Calculated properties

Q: What does DFT-HSE06 give for As on Al's site near the interface of Al2O3 on cation-terminated In0.5Ga0.5As(001) (5.8 Å into the amorphous Al2O3 from interface 1, the upper cation-terminated (001) face of In0.5Ga0.5As against Al2O3, at a site bonded to 5 O) (remark: one site in one model; one charge is only metastable; includes a wider rearrangement of the stack; not converged with the cell's size; this method missed its lab check)?
A: The Et − Ev (+2/0), In0.5Ga0.5As is -0.33 eV, the EC − Et (+2/0, In0.5Ga0.5As) is 0.85 eV, the ε(+2/0) − E_VBM, a-Al2O3 is 1.78 eV, the thermodynamic transition level (+2/0), energy below the conduction band minimum of amorphous Al2O3 is 3.66 eV, the Et − Ev (+1/0), In0.5Ga0.5As is -1.43 eV and the EC − Et (+1/0, In0.5Ga0.5As) is 1.95 eV.